We ran r²SCAN+U on Ni2Ag2TeO6 (space group C2/m, No. 12) and found that its net magnetization is 0.00 μB/atom.